DFT results

Formula; Space group; Functional; Volume [Å³/atom]
V7Ru5; Cmmm; PET-MAD-S 1.6 (machine-learned potential); 13.3